Calculated properties

wurtzite AlN (P6_3mc), calcium–sulfur complex (CaAl–SN), charge +1, spin 1/2, about Cs symmetry / DD-PBE0 on HSE06 geometries / total spin-up minus spin-down population of the Al atoms -0.01 electrons / total spin-up minus spin-down population of the Ca atoms 0.05 electrons / total spin-up minus spin-down population of the N atoms 0.96 electrons / total spin-up minus spin-down population of the S atoms 0.00 electrons
θ-Al2O3 (C2/m), Hf on Al's site next to N on O's site, charge -1, spin 1/2, on the Al site with 6 O at a mean 1.93 Å and the O site with 4 Al at a mean 1.93 Å, about Cs symmetry / r2SCAN on HSE06 geometries / total spin-up minus spin-down population of the Al atoms 0.28 electrons / total spin-up minus spin-down population of the Hf atoms 0.36 electrons / total spin-up minus spin-down population of the N atoms 0.00 electrons / total spin-up minus spin-down population of the O atoms 0.37 electrons